{"formula": "ZnCdSn2P2As2", "sg": "C2", "xc": "rSCAN", "remark": "doubtful: it includes the strain energy of another functional's geometry", "ΔEf [eV atom⁻¹]": -0.21}
{"formula": "WNi3Pt", "sg": "Cm", "xc": "SCAN", "remark": "doubtful: it includes the strain energy of another functional's geometry", "ΔEf [eV atom⁻¹]": -0.20}
{"formula": "Hf2WGa3", "sg": "R-3m", "xc": "PET-OMAD-S (machine-learned potential)", "ΔEf [eV atom⁻¹]": -0.38}
{"formula": "As4 S1 Sc4 Zn1", "sg": "R3m", "xc": "AM05", "remark": "doubtful: it includes the strain energy of another functional's geometry", "ΔEf [eV atom⁻¹]": -0.76}
{"formula": "Cu1 La1 O2", "sg": "P6₃/mmc", "xc": "PBEsol+D3(BJ)", "ΔEf [eV atom⁻¹]": -2.31}
{"formula": "C1 Co1 Pt1 Y2", "sg": "P4/mmm", "xc": "optB88-vdW", "ΔEf [eV atom⁻¹]": -0.79}
{"formula": "As2 Cd1 Mg1 Na2", "sg": "P4̄m2", "xc": "DFT-LDA", "remark": "doubtful: it includes the strain energy of another functional's geometry", "ΔEf [eV atom⁻¹]": -0.51}
{"formula": "antifluorite Rb2O", "sg": "Fm-3m", "measured": "formation enthalpy = -330 kJ/mol (antifluorite, 298 K)", "xc": "DFT (PBEsol)", "ΔEf [eV atom⁻¹]": -0.99}
{"formula": "As2 Cs1 Mg2 Na1", "sg": "P4mm", "xc": "HSE06 hybrid DFT", "ΔEf [eV atom⁻¹]": -0.72}
{"formula": "La1 Pd1 Si1 Zn2", "sg": "I4mm", "xc": "r2SCAN+SOC", "ΔEf [eV atom⁻¹]": -0.65}
{"formula": "Al2 Mo2 Rh1 Ru3", "sg": "Amm2", "xc": "HSE06 hybrid DFT", "ΔEf [eV atom⁻¹]": -0.30}
{"formula": "N3 Y4", "sg": "I4/mmm", "xc": "DFT (PBEsol)", "ΔEf [eV atom⁻¹]": -1.55}
{"formula": "Mg2 Si1 Te4", "sg": "I4̄2m", "xc": "DFT-LDA", "ΔEf [eV atom⁻¹]": -0.43}
{"formula": "As2 Ba2 Ni1 Zn1", "sg": "P6̄m2", "xc": "r2SCAN meta-GGA", "ΔEf [eV atom⁻¹]": -0.86}
{"formula": "As1 Be1 P1 Pb1", "sg": "I2₁2₁2₁", "xc": "r2SCAN meta-GGA", "ΔEf [eV atom⁻¹]": -0.10}
{"formula": "Al1 Co6 In2 Zr3", "sg": "Immm", "xc": "r2SCAN meta-GGA", "ΔEf [eV atom⁻¹]": -0.34}
{"formula": "Ga4 S4 Se1 Te1", "sg": "Imm2", "xc": "vdW-DF-cx", "remark": "doubtful: it includes the strain energy of another functional's geometry", "ΔEf [eV atom⁻¹]": -0.66}
{"formula": "Hf4PtPd", "sg": "P4/mmm", "xc": "r2SCAN meta-GGA", "ΔEf [eV atom⁻¹]": -0.66}
{"formula": "Mg2ScPd3", "sg": "P4/mmm", "xc": "rev-vdW-DF2", "ΔEf [eV atom⁻¹]": -0.79}
{"formula": "Hg1 S3 Te1 Zn3", "sg": "P3m1", "xc": "HSE06 hybrid DFT", "ΔEf [eV atom⁻¹]": -0.64}
{"formula": "Ba1 Ga2 Ir1 Rh1", "sg": "I4̄m2", "xc": "DFT-LDA", "ΔEf [eV atom⁻¹]": -0.58}
{"formula": "Cd2 Ga3 Li1 Sc6", "sg": "Immm", "xc": "r2SCAN meta-GGA", "ΔEf [eV atom⁻¹]": -0.47}
{"formula": "Al1 Hf4 N4", "sg": "I4/m", "xc": "DFT (PBEsol)", "ΔEf [eV atom⁻¹]": -1.43}
{"formula": "Mg2 S4 Si1", "sg": "I4̄2m", "xc": "DFT-LDA", "ΔEf [eV atom⁻¹]": -1.19}
{"formula": "Ag1 Cu2 Pt4 Ti3", "sg": "Pmmm", "xc": "BLYP", "remark": "doubtful: it includes the strain energy of another functional's geometry", "ΔEf [eV atom⁻¹]": -0.52}
{"formula": "Ca3 Sr1 Te4", "sg": "Cmmm", "xc": "r2SCAN+D3(BJ)-ATM", "ΔEf [eV atom⁻¹]": -1.97}
{"formula": "Pb2SeBr2", "sg": "R-3m", "xc": "rVV10", "ΔEf [eV atom⁻¹]": -0.93}
{"formula": "Cd2 O5 Zn3", "sg": "R3m", "xc": "HSE06 hybrid DFT", "ΔEf [eV atom⁻¹]": -1.28}
{"formula": "O3 Sn2 Zn1", "sg": "C2/m", "xc": "HSE06 hybrid DFT", "ΔEf [eV atom⁻¹]": -1.00}
{"formula": "Au1 Br2 Rb3", "sg": "I4/mmm", "xc": "AM05", "ΔEf [eV atom⁻¹]": -1.21}
{"formula": "Br4 In2 Se1", "sg": "I4/mmm", "xc": "DFT (PBEsol)", "ΔEf [eV atom⁻¹]": -0.50}
{"formula": "O1 Rb2 S2 Zn2", "sg": "C2/m", "xc": "GAM", "ΔEf [eV atom⁻¹]": -0.97}